Simulation summary

## RuAl (ruthenium aluminide) (space group No. 221), gallium on an aluminum site at an antiphase domain boundary lying on (110), with a shift of 1/2[1-11], after sliding sideways from the ideal structure
RPBE on r²SCAN geometries results
remark: not checked against measurements
ΔE_seg (site adjacent to the fault plane, nearest position, negative = segregation favored): -0.081 eV

## Cu in place of one Si atom 3.0 Å below the Co/Si-terminated CoSi(100) surface
rev-vdW-DF2 results
remark: this method missed its lab check on pure metals
seg. energy (ref. like site at depth 4.4 Å, negative favors this site): 0.03 eV

## Ir (iridium) (space group No. 225), Cd_Ir at the (111) CTB
PBEsol on r²SCAN geometries results
remark: not checked against measurements
ΔE_seg (site adjacent to the fault plane, nearest position, negative = segregation favored): -0.167 eV

## BN (space group F-43m), As on B's site at the coherent twin boundary on (111), a rotation twin, charge 0
DFT (r2SCAN) results
remark: not checked against measurements
ΔE_seg (site adjacent to the fault plane, nearest position, negative = segregation favored): -0.019 eV
minimum segregation energy among sites near the fault, negative if attractive: -0.081 eV
Δγ per 1% of sites (dilute random solution estimate): 5.4 mJ/m²

## Ge (space group Fd-3m), interstitial O at the extrinsic stacking fault on (111), charge 0
r²SCAN (VASP) results
remark: not checked against measurements
segregation energy at the most favorable site in or next to the fault (negative if bound): -0.078 eV

## GaSb (gallium antimonide) (space group No. 216), O_Sb at the (111) CTB, a rotation twin, charge +1
DFT (r2SCAN) results
remark: not checked against measurements
dopant segregation energy at the site closest to the fault plane, taken from the side of the polar fault with the lower dopant energy, negative values meaning segregation is favored: -0.058 eV

## AlN (aluminum nitride) (space group No. 186), Tl substituting for Al at the I1 intrinsic stacking fault on (0001), charge 0
HSE06 on r²SCAN geometries results
remark: not checked against measurements
ΔE_seg (site adjacent to the fault plane, nearest position, negative = segregation favored): -0.129 eV
minimum segregation energy among sites near the fault, negative if attractive: -0.197 eV

## IrAl (space group No. 221), molybdenum on an iridium site at an antiphase domain boundary lying on (110), with a shift of 1/2[1-11], after sliding sideways from the ideal structure
DFT (r2SCAN) results
remark: not checked against measurements; the reference site may not be converged; the guest's magnetic state differs between sites
ΔE_seg (site adjacent to the fault plane, nearest position, negative = segregation favored): 0.525 eV